Calculated properties

## In at the [001] Σ13 (510) symmetric tilt grain boundary in fcc Cu, area per solute atom of 0.98 nm²
PBEsol results
remark: the same calculation in r2SCAN missed its lab check
E_seg at the most favorable segregation site, relative to a substitutional site in bulk Cu (negative if bound): -1.22 eV

## Ta segregated to the coincidence interface between Cu(111) and C-terminated 3C-SiC(-1-1-1), substitution at the most compressed Cu site, coverage one solute per 0.72 nm², 13 and 9 surface cells matched, relative rotation 13.9°, SiC strained -1.4% and -1.4%
r2SCAN results
remark: not checked against measurements; an idealized interface, with no sites tried inside the SiC
segregation energy relative to a substitutional site in bulk Cu (negative = favorable segregation): -0.52 eV

## Mo at the Cu(111)/N-terminated wurtzite AlN(000-1) coincidence interface, most stable interstitial site, one solute atom per 0.72 nm², matched at 13:9 surface cells, rotated by 13.9°, AlN strained by -2.2% and -2.2%
r2SCAN results
remark: not checked against measurements; an idealized interface, with no sites tried inside the AlN; the cell's two interfaces act on each other across the thin layer
segregation energy relative to a substitutional site in bulk Cu (negative = favorable segregation): -0.76 eV